Simulation summary

According to r²SCAN+U, V4ZnCu3O14 (No. 1) (temperature: 100) (remark: without scattering by spins) has a κ_l,avg (100 K, isotopically pure, BTE, r²SCAN+U) of 3.72 W/m·K.